Calculated properties

Crystal; Symmetry; Method; Result
C4H11BBrF4N; P2_1/m, monoclinic; r²SCAN+rVV10; "formation energy relative to the convex hull 107 meV atom⁻¹; cohesive energy Ec 4.18 eV/atom; calculated density 2.02 g/cm³"
Na3Ba3SbAs2; P-62m, hexagonal; r²SCAN+rVV10 shifted to the HSE06 gap; "n⊥c (λ = 589 nm) 3.56; refractive index for 589 nm light polarised parallel to the c-axis 3.27"